Simulation summary

Task: estimate the rev-vdW-DF2 result for the band of the O-H stretch of OH bonded to Hf (the 2nd highest in wavenumber of 3 such; one mode per cell) at the reacting site after the step O-HfCl(OH)2* + H2O → O-Hf(OH)3* + HCl (earlier: HfCl4 binds at O-H and loses Cl as HCl, then H2O replaces the grafted group's Cl with OH, releasing HCl (twice)) on α-cristobalite SiO₂(101) with a single-silanol density of 4.9 nm⁻² (in-plane cell area of 1.6 nm²) (remark: such values missed their lab check in r2SCAN+rVV10; the product may have lower forms).
Answer: harmonic vibrational frequency 3728 1/cm